{"formula": "Ni2 P2 Ta1", "sg": "P-3m1, trigonal", "xc": "HSE06", "remark": "doubtful: it includes the strain energy of another functional's geometry", "formation energy from the elements [eV per atom]": -0.71}
{"formula": "Ni4 Sb2 Y1", "sg": "P42/mnm, tetragonal", "case": "(100) facet, 7.4 Å slab", "xc": "r2SCAN", "work function [eV]": 4.56}
{"formula": "Ag1 K2 Li1 S4 Ti1", "sg": "P1, triclinic", "xc": "r2SCAN", "Li–neighbour distance averaged over the 3 closest atoms [Å]": 2.465}
{"formula": "WRh2", "sg": "I41/amd", "case": "(001) surface, 11.5 Å film", "xc": "HSE06", "remark": "doubtful: it includes the strain energy of another functional's geometry", "E_surf [J/m2]": 3.49}
{"formula": "Cs1 H3 O6 P2", "sg": "P-1, triclinic", "case": "neutral V_O defect (site 3 of 6), 24-atom supercell, referenced to the pure elements", "xc": "r²SCAN+rVV10", "energy of formation [eV]": 4.38}
{"formula": "WPt14Pd", "sg": "P4/mmm", "xc": "r²SCAN-L", "DOS within ~0.4 eV of EF [states/eV per atom]": 1.210}
{"formula": "Bi2 O6 Pb1", "sg": "P-31m, trigonal", "xc": "MACE-MPA-0 (machine-learned potential)", "GH [GPa]": 30.78, "Hill-averaged Young's modulus [GPa]": 79.99, "C11 [GPa]": 159.4, "C12 [GPa]": 86.83, "C13 [GPa]": 40.40, "C33 [GPa]": 56.67}
{"formula": "Ga5 In1 P6", "sg": "Pmm2, orthorhombic", "case": "Zn_Ga defect (site 3 of 3), 1 out of 10", "xc": "WC", "remark": "doubtful: it includes the strain energy of another functional's geometry", "energy of substitution [eV]": 0.82}
{"formula": "Hf1 S4 Ti1", "sg": "P21/m, monoclinic", "xc": "HSE06+D3(BJ)", "calculated widest gap in the density of states around EF [eV]": 1.151, "calculated HOMO-LUMO gap [eV]": 1.151}
{"formula": "Ga1 In1 O5 Sr2", "sg": "Ima2, orthorhombic", "xc": "PBEsol", "formation energy from the elements [eV per atom]": -2.34}
{"formula": "Br2 Cl2 Li1 Mn1 Na1", "sg": "Pm, monoclinic", "xc": "HSE06", "V/N [Å3/atom]": 24.5}
{"formula": "La1 Rh2 Zn5", "sg": "Immm, orthorhombic", "case": "(010) facet, 11.2 Å slab", "xc": "PBEsol", "remark": "doubtful", "DOS within ~0.2 eV of EF [states/eV per atom]": 0.440}
{"formula": "Al5 Ga1 N8 Sc2", "sg": "Cm, monoclinic", "case": "neutral V_Al defect (site 4 of 4), cell size N_atoms = 64", "xc": "HSE06", "average outward relaxation of the first-neighbor shell around the defect [Å]": 0.282, "displacement d_max of the most displaced host atom [Å]": 0.382}
{"formula": "CsNaPH", "sg": "P3m1", "case": "Ca substituting for Na, 1 in 9", "xc": "TASK", "total spin moment ms of the cell [Bohr magnetons]": 1}
{"formula": "Au1 In2 Sb1 Sn2", "sg": "R-3m, rhombohedral", "xc": "PBEsol", "formation energy from the elements [eV per atom]": -0.05}
{"formula": "Cu2 S3 Si1", "sg": "Cmc21, orthorhombic", "xc": "N12", "remark": "doubtful", "conduction-band effective mass [m_e]": 0.67}